Calculated properties

When atomic C on acac-precovered Mo(110) (2.3 acac/nm²) (1.75 nm² cell, acac: acetylacetonate) is calculated with rev-vdW-DF2 (remark: the layer has a lower arrangement that the search missed), the shortest bond from adsorbate C to surface Mo is 1.98 Å.